Simulation summary

AgSbS₂(100) slab (Pnma), 15.4 Å film by HISS -> calculated bandgap 1.80 eV; vs expt.: bulk AgSbS2 (phase not stated): band gap 1.72 eV
Rh₂NiIn₃(10-10) slab (P-3m1), 11.6 Å film by HSE12s -> calculated bandgap 0.00 eV
KGaPo2 (I4/mcm), (100) surface, 8.7 Å film by optB88-vdW -> calculated bandgap 1.14 eV
MgAu₄CuAl₂ (R-3m) by HSE12 -> calculated bandgap 0.00 eV
Ti₃Pt₂PdZn₂Al(010) slab (Amm2), 6.4 Å film by DFT-PBEsol -> calculated bandgap 0.00 eV
Mn₄GaAl(100) slab (Cmmm), 3.9 Å film by HISS -> calculated bandgap 0.00 eV
MoIr₂(101) slab (I4₁/amd), 7.6 Å film by DFT-HSE06 -> calculated bandgap 0.00 eV
Pt2ZnGe2, (11-20) film, about 9 Å thick (on the ordered crystal's own axes), with Pd for the outermost Pt by DFT-HSE06 -> calculated bandgap 0.00 eV